Y$_{4}$AsPTe$_{2}$ (P2/m) by r²SCAN+rVV10 (remark: metallic, and in good metals electrons carry most of the heat) => bulk modulus divided by modulus of rigidity 1.55, longitudinal acoustic velocity 5.01 km/s, speed of sound (transverse waves) 2.95 km/s, average acoustic velocity 3.27 km/s, Debye temperature T$_{D}$ 327 K, glass limit of κ$_{lat}$ 0.69 W m-1 K-1
La-Zn-Al compound La$_{3}$Zn$_{2}$Al (P4/mmm) by DFT (r2SCAN) => magnetization 0.026 T, spin polarization at E$_{F}$ 9 %
ordered CaRh$_{2}$Sn$_{1.5}$Ge$_{0.5}$ (P-4m2) by DFT (r2SCAN) => Rh 4d electron count per atom (filled states) 8.6, occupied Rh 4d band centre relative to E$_{F}$ -2.50 eV, Sn 5s electron count per atom (filled states) 1.4, occupied Sn 5s band centre relative to E$_{F}$ -7.95 eV, Sn 5p electron count per atom (filled states) 2.8, occupied Sn 5p band centre relative to E$_{F}$ -3.20 eV
CeNiNpO6 (P-31c, No. 163) by r²SCAN+U => ΔE$_{f}$ -2.9 eV per atom